compound & space group & functional & real part of the refractive index at 589 nm with the electric field perpendicular to c & real part of the refractive index for E ∥ c at 589 nm \\
\hline
RbBe2NpCl8 & R-3 & r2SCAN+rVV10 shifted to the HSE06 gap & 1.72 & 1.75 \\